Simulation summary

[DFT (PBEsol)] tetragonal Hf4VC5 (space group I4/mmm), (110) surface plane, 9.1 Å film: γ_surf = 1.67 J m-2
[r2SCAN+SOC] tetragonal Nb5Mo4Al (space group P4/mmm), (110) surface plane, 6.9 Å film (remark: doubtful: it includes the strain energy of another functional's geometry): γ_surf = 2.62 J m-2
[HSE03] PtAg3 (space group Pm-3m), (311) surface, 7.3 Å film (remark: doubtful: it includes the strain energy of another functional's geometry): γ_surf = 1.14 J m-2
[r2SCAN meta-GGA] hexagonal ScAuSi (space group P-6m2), (11-20) surface plane, 8.4 Å film: γ_surf = 1.63 J m-2
[HSE06 hybrid DFT] Sr2Mg6Sn3 (space group P-62m), (10-10) surface, 22.4 Å film (remark: doubtful: it includes the strain energy of another functional's geometry): γ_surf = 0.60 J m-2
[HSE06 hybrid DFT] Au5In2Sb2 (space group P-3m1), (11-20) surface, 8.2 Å film (remark: doubtful: it includes the strain energy of another functional's geometry): γ_surf = 0.42 J m-2
[PET-OMat-S (machine-learned potential)] orthorhombic dinickel boride (space group Pnma), (001) surface plane, 9.3 Å film: γ_surf = 2.23 J m-2
[MACE-MPA-0 (machine-learned potential)] tetragonal Sc4IrBi2 (space group I4/mcm), (101) surface plane, 12.3 Å film: γ_surf = 0.95 J m-2
[HSE06 hybrid DFT] orthorhombic Hf2Co2Zn (space group Immm), (010) surface plane, 10.3 Å film (remark: doubtful: it includes the strain energy of another functional's geometry): γ_surf = 2.09 J m-2
[r2SCAN meta-GGA] BaPt2Sb2 (space group C2/m), (110) surface, 4.8 Å film: γ_surf = 0.55 J m-2
[MACE-MPA-0 (machine-learned potential)] tetragonal SrRh2Ga2 (space group P4/nmm), (100) surface plane, 4.3 Å film: γ_surf = 0.94 J m-2
[DFT-LDA] orthorhombic CoSn4 (space group Ccce), (010) surface plane, 23.0 Å film (remark: doubtful: it includes the strain energy of another functional's geometry): γ_surf = 0.62 J m-2
[r2SCAN meta-GGA] orthorhombic KGaH2 (space group Cmcm), (001) surface plane, 9.0 Å film: γ_surf = 0.56 J m-2
[optB86b-vdW] CaMnFeSi2 (space group I-4m2), (100) surface, 7.7 Å film (remark: doubtful: it includes the strain energy of another functional's geometry): γ_surf = 1.93 J m-2
[r2SCAN meta-GGA] tetragonal FePd2Zn (space group P4/mmm), (110) surface plane, 3.9 Å film (remark: doubtful: it includes the strain energy of another functional's geometry): γ_surf = 1.66 J m-2
[DFT (PBEsol)] rhombohedral Ru2Co5 (space group R-3m), (10-11) surface plane, 11.0 Å film: γ_surf = 2.66 J m-2